Computed values

Formula & System & Method & net spin moment [Bohr magnetons per atom] \\
\hline
VSSe & sheet, +1% biaxial strain in its plane & hybrid DFT (HSE06) & 0.33 \\